First-principles data

Q: What does DFT-HSE06 give for Hf on Zr's site next to Si on Zr's site in monoclinic ZrO2 (P21/c) (remark: some electrons of Hf_Zr–Si_Zr(-2) may be the host's own; shallow levels aren't counted)?
A: The lowest stable net charge is -2 e.

Q: What does DFT-HSE06 give for the complex formed by C substituting for O and Ti substituting for Hf in monoclinic HfO2 (P2_1/c) (remark: some electrons of C_O–Ti_Hf(-3) may be the host's own; shallow levels aren't counted)?
A: The lowest stable net charge is -3 e.

Task: estimate the DFT-HSE06 result for the complex formed by O substituting for C and O substituting for C in 4H-SiC (remark: shallow levels aren't counted).
Answer: lowest stable net charge -1 e